Simulation summary

Compound	Space group	System	Theory	Remark	Change in the relaxed work of separation per Ag atom (its segregation energy from the crystal to the new surface, negative if it embrittles) [eV]	Relative change in the relaxed work of separation (from the pure crystal's) [%]
Cu	Fm-3m	cleavage through a sheet of Ag on Cu sites in the (111) plane, 18.09 Ag per nm² or 1 per primitive cell of the plane, neutral cell, cut between atomic planes 2.06 Å apart	PBEsol on rescaled r2SCAN geometries	the same calculation in r2SCAN missed its lab check	-0.34	-29.9